{"formula": "cubic tungsten dioxide (WO2)", "sg": "Fm-3m", "xc": "DFT (LDA)", "mean magnitude of the group velocity on the Fermi surface [10⁵ m/s]": 2.145}
{"formula": "PbNb6O16", "sg": "Amm2", "xc": "r2SCAN+rVV10", "volume per atom [Å³ per atom]": 12.9}